First-principles data

DFT (r2SCAN) gives CsTlO2 (space group R-3m, #166) a mass per unit volume of 8.31 g/cm^3.
DFT-PBE predicts that ScMn6Ga2Ge4 (space group P6/mmm) has a mass per unit volume of 7.27 g/cm^3, a crystal binding energy relative to isolated atoms of 3.94 eV per atom and a density of states at the Fermi energy of 0.80 per eV per atom.
DFT (r2SCAN) gives Zr2As (space group P63/mmc, #194) a mass per unit volume of 7.36 g/cm^3, a crystal binding energy relative to isolated atoms of 5.46 eV per atom and a density of states at the Fermi energy of 0.93 per eV per atom.
DFT-PBE gives LiScNiGe (space group F-43m, #216) a mass per unit volume of 5.47 g/cm^3, an energy above the convex hull of competing phases of 2 meV per atom and a crystal binding energy relative to isolated atoms of 4.18 eV per atom.
DFT-PBEsol gives Ti2V (space group P63/mmc) a mass per unit volume of 5.29 g/cm^3 and a density of states at the Fermi energy of 1.51 per eV per atom.
DFT (r2SCAN) gives ScHfIr8 (space group Amm2, #38) (spin-paired calculation) a mass per unit volume of 19.47 g/cm^3, a crystal binding energy relative to isolated atoms of 7.33 eV per atom and a density of states at the Fermi energy of 0.744 per eV per atom.
DFT-PBE gives double perovskite cesium sodium bismuth chloride a mass per unit volume of 3.49 g/cm^3, an energy above the convex hull of competing phases of -4 meV per atom and a crystal binding energy relative to isolated atoms of 3.02 eV per atom.
r²SCAN+D4 gives N3S4Br (space group P21/m) a mass per unit volume of 2.26 g/cm^3 and an energy above the convex hull of competing phases of 426 meV per atom.
DFT-PBE predicts that La3OsI3 (space group P21/m) has a mass per unit volume of 6.11 g/cm^3, an energy above the convex hull of competing phases of -38 meV per atom and a crystal binding energy relative to isolated atoms of 4.66 eV per atom.
DFT (r2SCAN) gives Li3MnSb2 (space group P42/nmc) a mass per unit volume of 4.23 g/cm^3, an energy above the convex hull of competing phases of 47 meV per atom, a crystal binding energy relative to isolated atoms of 2.71 eV per atom and a density of states at the Fermi energy of 0.17 per eV per atom.
r²SCAN+U+rVV10 gives Cs2PbCrCl6 (space group P4/mnc, #128) a mass per unit volume of 4.06 g/cm^3 and an energy above the convex hull of competing phases of 20 meV per atom.
DFT (r2SCAN) predicts that Na3B5O9 (space group C2, #5) has a mass per unit volume of 2.31 g/cm^3, an energy above the convex hull of competing phases of 54 meV per atom and a crystal binding energy relative to isolated atoms of 5.97 eV per atom.
r²SCAN+rVV10 gives VReO6 (space group Pc) a mass per unit volume of 5.66 g/cm^3, an energy above the convex hull of competing phases of 43 meV per atom and a crystal binding energy relative to isolated atoms of 5.73 eV per atom.
DFT (r2SCAN) gives ordered SmMg1.5Cd0.5 (space group P4/mmm, #123) a mass per unit volume of 5.09 g/cm^3, an energy above the convex hull of competing phases of 55 meV per atom and a density of states at the Fermi energy of 0.53 per eV per atom.
DFT (r2SCAN) predicts that LiU6Be2 (space group P6/mmm, #191) has a mass per unit volume of 16.81 g/cm^3, a crystal binding energy relative to isolated atoms of 4.61 eV per atom and a density of states at the Fermi energy of 0.797 per eV per atom.
DFT (r2SCAN) gives Ag2ZnZr2F14 (space group C2/m, #12) a mass per unit volume of 4.42 g/cm^3 and a crystal binding energy relative to isolated atoms of 4.57 eV per atom.
r²SCAN+D4 gives Sb2Te2Se (space group R-3m, #166) a mass per unit volume of 6.18 g/cm^3 and an energy above the convex hull of competing phases of 39 meV per atom.
vdW-DF-cx predicts that Tl2AuTaSe4 (space group C2, #5) has a mass per unit volume of 8.28 g/cm^3.
DFT-PBE gives orthorhombic Cu3SnS4 a mass per unit volume of 4.60 g/cm^3, an energy above the convex hull of competing phases of -8 meV per atom, a crystal binding energy relative to isolated atoms of 3.58 eV per atom and a density of states at the Fermi energy of 0.46 per eV per atom. In experiments on Cu3SnS4 (tetragonal, I-42m), the density is 4.645 g/cm³ (calculated from X-ray cell).
r²SCAN+U+rVV10 predicts that CuTiCl6 (space group P-421m, #113) has a mass per unit volume of 2.50 g/cm^3, an energy above the convex hull of competing phases of 69 meV per atom and a density of states at the Fermi energy of 0.23 per eV per atom.
DFT (r2SCAN) gives RbLiMnO2 (space group Amm2, #38) a mass per unit volume of 3.95 g/cm^3, an energy above the convex hull of competing phases of 14 meV per atom and a crystal binding energy relative to isolated atoms of 4.03 eV per atom.
DFT (r2SCAN) predicts that aluminum metaphosphate (AlP3O9) (space group C2/c, #15) has a mass per unit volume of 2.87 g/cm^3, an energy above the convex hull of competing phases of 13 meV per atom and a crystal binding energy relative to isolated atoms of 5.57 eV per atom. Measurements on AlP3O9 (phase not stated) find a density of 2.78 g/cm³ (298 K).
DFT (r2SCAN) gives CaRh2As2 (space group P3221, #154) a mass per unit volume of 6.69 g/cm^3, a crystal binding energy relative to isolated atoms of 4.59 eV per atom and a density of states at the Fermi energy of 0.037 per eV per atom.
DFT (r2SCAN) gives Li4Ca3Si2N6 (space group C2/m, #12) a mass per unit volume of 2.87 g/cm^3 and a crystal binding energy relative to isolated atoms of 4.53 eV per atom.